{"formula": "ZnRh2Ir(100)", "sg": "I-4m2", "case": "slab thickness = 7.6 Å", "xc": "rev-vdW-DF2", "work function [eV]": 5.24}
{"formula": "InTeS2(11-20)", "sg": "R-3m", "case": "slab thickness = 7.5 Å", "xc": "TASK", "work function [eV]": 4.23}
{"formula": "PtBa6As2(010)", "sg": "C2/m", "case": "slab thickness = 9.2 Å", "xc": "DFT-r2SCAN", "work function [eV]": 2.14}
{"formula": "WTaSi", "case": "thin film exposing the (010) face, ~9 Å thick ({100} of the parent tetragonal lattice), outermost Ta replaced by Nb", "xc": "DFT-PBEsol", "work function [eV]": 3.99}
{"formula": "FeMnGe(010)", "sg": "Pmmn", "case": "slab thickness = 7.5 Å", "xc": "PBEsol+SOC", "work function [eV]": 4.59}
{"formula": "Ir2HfMg(110)", "sg": "Fm-3m", "case": "slab thickness = 4.5 Å", "xc": "DFT-r2SCAN", "remark": "doubtful", "work function [eV]": 4.39}
{"formula": "AlNi4(001)", "sg": "Imma", "case": "slab thickness = 11.9 Å", "xc": "optPBE-vdW", "work function [eV]": 4.50}
{"formula": "RbK2Bi", "sg": "P-6m2", "case": "(11-20) surface, 15.4 Å film", "xc": "DFT-PBEsol", "remark": "doubtful", "work function [eV]": 2.69}
{"formula": "MoHf5N6(10-10)", "sg": "P-62m", "case": "slab thickness = 4.6 Å", "xc": "DFT-HSE06", "work function [eV]": 3.74}
{"formula": "Al4Ni3Ru2Ti(110)", "sg": "P4mm", "case": "slab thickness = 8.4 Å", "xc": "DFT-HSE06", "work function [eV]": 4.65}
{"formula": "V-phase AlSc2Si2(100)", "case": "slab thickness = 13.1 Å", "xc": "DFT-HSE06", "work function [eV]": 3.61}
{"formula": "AgAu5(10-10)", "sg": "P-62m", "case": "slab thickness = 17.2 Å", "xc": "DFT-PBEsol", "work function [eV]": 5.06}
{"formula": "AlCoNb(010)", "sg": "Pnma", "case": "slab thickness = 3.9 Å", "xc": "MS0", "work function [eV]": 4.57}
{"formula": "Zr2IrP", "sg": "P21/m", "case": "(001) surface, 21.2 Å film", "xc": "DFT-r2SCAN", "work function [eV]": 2.29}
{"formula": "NiFeTi4", "case": "thin film exposing the (110) face, thickness: approx. 8 Å", "xc": "DFT-HSE06", "work function [eV]": 4.06}
{"formula": "Fe2YGeP(100)", "sg": "I4mm", "case": "slab thickness = 7.7 Å", "xc": "DFT-PBEsol", "work function [eV]": 4.28}